Calculated properties

Within HSE06, substitutional Ga on the Si site near the interface of Si₃N₄ on the polar faces of Al₀.₂₅Ga₀.₇₅N (1.7 Å inside a-Si₃N₄, from interface 1, the metal face (0001) of Al₀.₂₅Ga₀.₇₅N against Si₃N₄, at a 4-fold N-coordinated site) (remark: one site in one model; the glass itself may hold the carrier; involves a charge at which the stack's own anions bond to each other; this method missed its lab check) is found to have a defect transition level (+1/0) above EV of Al₀.₂₅Ga₀.₇₅N of 0.70 eV, a trap depth below the Al₀.₂₅Ga₀.₇₅N conduction band edge, +1/0 transition of 3.02 eV, a +1/0 CTL referenced to the VBM of amorphous Si₃N₄ of 0.03 eV and an energy from the +1/0 transition level up to the amorphous Si₃N₄ CBM of 4.41 eV.

Within TASK, an O vacancy near the interface of SiO2 on the polar faces of Al0.25Ga0.75N (1.0 Å into the amorphous SiO2 from interface 1, the metal face, (0001), of Al0.25Ga0.75N against SiO2) (remark: one site in one model; a metastable level in HSE06; includes a wider rearrangement of the stack; the same calculation in HSE06 missed its lab check) is found to have a defect transition level (+2/+1) above EV of Al₀.₂₅Ga₀.₇₅N of 2.21 eV.